Computed values

compound & space group & case & functional & remark & result \\
\hline
amorphous SiO2 with 4.1 OH per nm² & - & reaction [C4H10O3P]* + Ru(tmm)(CO)3 → [C4H10O3P]Ru(tmm)(CO)2* + CO (Ru(tmm)(CO)3 = tricarbonyl(trimethylenemethane)ruthenium) at a full inhibitor layer of butylphosphonic acid (bound by BuPO3H2 + OH* → PC4H10O3* + H2O; 3.4 per nm²), 1.45 nm² cell, gas at 10 Pa & transition-state theory on HSE06-D3(BJ)//r2SCAN+rVV10 & not checked against measurements; an unconfirmed saddle; one patch of a glass that a learned potential made; the slab has a lower form; with estimated vibrations & activation energy for reaction out of the adsorbed state from the Arrhenius equation at 250 °C 1.84 eV; log10[k(250 °C)/s⁻¹] for the adsorbed precursor state reacting -5.8; log10(k_−1/s⁻¹) for the reverse step at 250 °C 6.6; log10 of the reaction probability at 250 °C -18.3 \\
transition state for diffusion of N into the Al-terminated θ-CuAl2(001) surface & - & θ_N = 9.6 nm⁻² (7 atoms/cell), least-bound adatom between its lowest on-surface minimum and its lowest subsurface minimum at depth ≤ 2.15 Å, rest of the adlayer still adsorbed & rev-vdW-DF2 & the layer reconstructs the surface, and other reconstructions may be lower; a whole plane shifted sideways, so it may depend on the slab's size & perpendicular height of nitrogen measured from the outermost atoms of the clean surface -0.55 Å; shortest d(N–Al) 1.87 Å; distance d_N–N to the nearest neighbouring N of the overlayer 2.73 Å; Bader charge of the nitrogen atom -2.09 e \\
Ir2Si-terminated MnP-type IrSi(101) / 2.4 O atoms per nm² / Ir2Si-terminated MnP-type IrSi(101) junction & - & stacking from bottom to top, close-packed rows parallel, leads aligned & r²SCAN & an idealized interface & mean Bader net charge q of the O atoms in the interfacial layer -1.56 e; nearest-neighbour O–Si spacing (minimum) 1.72 Å; nearest-neighbour O–Ir spacing (minimum) 2.08 Å \\
cubic nickel monoaluminide & Pm-3m, cubic & free-standing (110) slab, 1.42 nm thick,, 7 ML thick & PBEsol on rescaled r2SCAN geometries & - & DOS at E_F 0.491 states/(eV atom) \\
tetragonal (P42/nmc) HfO2 with Er on 6.25% of the cation sites and compensating vacancies on 1.56% of the O sites & - & clamped to the polar phase's (111) plane at -2% biaxial strain, in its own lowest orientation, one quasi-random Hf30Er2O63 cell & r2SCAN+rVV10 & this method missed its lab check; the tetragonal cell is distorted, and is tetragonal only on average & orientationally averaged static dielectric constant, clamped cell 29.3; clamped out-of-plane static dielectric constant, with the fourfold axis tilted about 55° from the normal 27.9; ε_min^S (static, smallest principal value) 18.4; intermediate principal static dielectric constant (strain-clamped) 32.7; ε_max^S (static, largest principal value) 36.9 \\
homoepitaxial Cu adatom at a close-packed step of Cu(100), Ru solute atoms sitting in every other site of the step edge & - & - & PBEsol & the same calculation in r2SCAN+rVV10 missed its lab check on metal adatoms; the added element's arrangement is assumed & adsorption energy of the adatom attached to the step from the lower terrace, free-atom reference (negative = bound) -3.918 eV \\
Al(CH3)(ads) on Mo(111) & - & surface cell area 1.2 nm² & RPBE//rev-vdW-DF2 & not checked against measurements; at best metastable in rev-vdW-DF2 & average formation energy per adsorbed species at 11.6 per square nanometre, referred to solid aluminum and the gases CH4 and H2 0.19 eV; average formation energy per adsorbed species at 12.5 per square nanometre, referred to solid aluminum and the gases CH4 and H2 0.32 eV \\
gaseous MoCpF2⁻ & - & triplet, anion of: (cyclopentadienyl)difluoromolybdenum & r2SCAN-D4//ωB97X-D3(BJ) & - & ΔE_elec(singlet − triplet) 0.30 eV; ΔE_el(triplet → quintet) 0.48 eV \\
the reaction cyclo[C(CH2CH3)(SiH2)CHCHCHCH]* → (EtCp)* + SiH2* on Ni/Si-terminated NiSi(111) & - & - & harmonic transition-state theory on r2SCAN+rVV10//rev-vdW-DF2 & the same calculation in rev-vdW-DF2 missed its lab check on barriers; a lower path, on which other bonds change too, may exist & log10 of the forward rate constant in s⁻¹ at 200 °C 2.9; log10 of the forward rate constant in s⁻¹ at 300 °C 5.0; log10 of the forward rate constant in s⁻¹ at 400 °C 6.5; 300 °C reverse rate constant per site at unit coverages, log10(k/s⁻¹) -3.3 \\
the gas-phase reaction Hf(NMe2)2(OiPr)2 → Hf(NMe2)(OiPr)2 + NMe2 & - & - & PBE0-D3(BJ) & not checked against measurements & BDE_298 362.7 kJ mol⁻¹; reaction entropy change at 298 K, 1 bar 184 J/(mol K) \\
gas-phase dissociative ionization e⁻ + TiMeF → TiF + CH3⁺ + 2 e⁻ & - & - & r2SCAN-D4//ωB97X-D3(BJ) & not checked against measurements & thermochemical threshold at 0 K 12.76 eV \\
transition state of the gas-phase reaction WF6 + SiH3OSiOSiH3 → W(SiF(OSiH3)2)F5 & - & singlet path; second reactant: a molecular model of a twofold Si, which is a silylene; surface modeled: silica & ωB97X-D3(BJ) & - & r_W–F (breaking bond) 1.93 Å; Mayer bond order (MBO) of the W–F bond being broken 0.85; interatomic distance R(W-Si) of the incipient bond 2.59 Å; Mayer bond order of the forming W-Si bond 0.78; interatomic distance R(Si-F) of the incipient bond 2.54 Å; Mayer bond order of the forming Si-F bond 0.10 \\